We ran r²SCAN on hydrogen interstitial in low-density a-InGaZnO4 with a density of 5.24 g cm⁻³ (E_F at the CBM, referenced to ½H2) (remark: a learned potential made the glass; not checked against measurements; some of its traps are shallow in r2SCAN, and may ionise in a larger cell) and found that its formation energy standard deviation among defect sites, charge -1 is 0.39 eV. When interstitial H in amorphous In-Ga-Zn oxide (In:Ga:Zn = 3:1:2) (Fermi level at the conduction band minimum, against ½H2) is calculated with HSE06 (relaxed in HSE06) (remark: a learned potential made the glass; not checked against measurements; some of its traps are shallow in r2SCAN, and may ionise in a larger cell), the formation energy standard deviation among defect sites, charge -1 is 0.49 eV. We ran r²SCAN on F interstitial in an amorphous In-Zn mixed oxide (In:Zn = 1:2 by moles of metal) (E_F at the CBM, referenced to ½F2) (remark: a learned potential made the glass; not checked against measurements) and found that its formation energy standard deviation among defect sites, charge -1 is 0.25 eV. When N on O's site in amorphous In-Ga-Zn oxide (In:Ga:Zn = 2:1:1) (Fermi level at the conduction band minimum, against ½N2 and ½O2) is calculated with r²SCAN (remark: a learned potential made the glass; not checked against measurements, and a related check on crystals missed; a single hole may be bound too weakly), the formation energy standard deviation among defect sites, charge 0 is 0.18 eV. We ran DD-PBE0 on one N atom replacing one O atom in amorphous In-Ga-Zn oxide (In:Ga:Zn atomic ratio 2:3:1) (E_F at the CBM, chemical potentials referenced to ½N2 and ½O2) (remark: a learned potential made the glass; not checked against measurements, and a related check on crystals missed) and found that its formation energy standard deviation among defect sites, charge +1 is 0.47 eV and its formation energy standard deviation among defect sites, charge -1 is 0.17 eV. When O-vacancy defect in a-In-Ga-Zn-O of metal composition In:Ga:Zn = 3:2:1 (atomic) (E_F at the CBM, referenced to ½O2) is calculated with HSE06 (relaxed in HSE06) (remark: a learned potential made the glass; not checked against measurements; some of its traps are shallow in r2SCAN, and may ionise in a larger cell), the formation energy standard deviation among defect sites, charge 0 is 0.39 eV. When a-In-Ga-Zn-O (In:Ga:Zn = 1:1:2) containing an H_i defect (E_F at the CBM, referenced to ½H2) is calculated with HISS (remark: a learned potential made the glass; not checked against measurements; some of its traps are shallow in r2SCAN, and may ionise in a larger cell), the formation energy standard deviation among defect sites, charge -1 is 0.42 eV. When V_O in a-In2O3 (E_F at the CBM, referenced to ½O2) is calculated with HSE06 (relaxed in HSE06) (remark: a learned potential made the glass; not checked against measurements), the formation energy standard deviation among defect sites, charge +2 is 0.61 eV.